Computed values

r2SCAN run on TaZn8(110) surface (space group I4/mmm), t_film = 11.6 Å finished: D(E) averaged from about 0.2 eV below to about 0.2 eV above EF = 0.340 states/eV per atom
PBEsol run on InAsS3 (space group Immm) (remark: doubtful: it relaxed to a cell whose proportions differ from the given one's by over 8%) finished: electron band mass = 0.42 m_0
r2SCAN run on ZrTi3V2Si6 (space group Pm), neutral missing Ti atom (Va_Ti) (next to 8 Si, 2 Ti and 2 V), 24-atom supercell, referenced to the pure elements finished: ΔEf = 2.0 eV
optPBE-vdW run on Sr5Ca3Ni2S12 (space group R32) (remark: doubtful: it includes the strain energy of another functional's geometry) finished: ΔE_mix vs. R-3c Ca4NiS6 and R-3c Sr4NiS6 = 20.38 meV atom⁻¹
SOGGA run on Rb2KTlI4 (space group P2/m), neutral missing I atom (v_I) (next to 1 K, 3 Rb and 2 Tl), cell size N_atoms = 32 finished: net magnetic moment of the simulation cell (spin only) = 1.004 Bohr magnetons, largest atomic spin magnetic moment = 0.078 Bohr magnetons
HSE06 run on ZrTiSi2O8 (space group I-4m2) finished: strong-absorption edge at α = 10 × 10⁴ cm⁻¹ = 4.701 eV, reflectance (589 nm) = 11.19 %, 589 nm refractive index = 2.005, k at 589 nm = 0.000, 193 nm refractive index = 2.094, k at 193 nm = 0.674
PET-OMat-S (machine-learned potential) run on Sr6Rh2Ag(10-11) surface (space group P-31m), t_film = 9.5 Å finished: surface energy per unit area = 0.3 J/m2
r2SCAN run on RuSnSe(010) surface (space group P21/c), t_film = 9.4 Å finished: surface energy per unit area = 0.7 J/m2
HSE06 run on Au7Al3 (space group P63mc), neutral missing Au atom (v_Au) (7-fold site), cell size N_atoms = 40 finished: D(E) averaged from about 0.4 eV below to about 0.4 eV above EF = 0.244 states/eV per atom
LDA run on HfSi2(0001) surface (space group P6222), t_film = 11.3 Å (remark: doubtful) finished: D(E) averaged from about 0.2 eV below to about 0.2 eV above EF = 0.404 states/eV per atom
r2SCAN run on CaIn2O4 (space group Cmcm), neutral missing O atom (v_O) (next to 2 Ca and 3 In), cell size N_atoms = 28 finished: average outward displacement of the defect's nearest neighbors = -0.006 Å, maximum atomic displacement in the host lattice = 0.145 Å
r2SCAN run on PuGe3 (space group Pm-3m) (remark: not the ground state) finished: D(E) averaged from about 0.4 eV below to about 0.4 eV above EF = 0.876 states/eV per atom, spin polarisation in the vicinity of the Fermi level = 41.98 %, largest atomic spin magnetic moment = 4.899 Bohr magnetons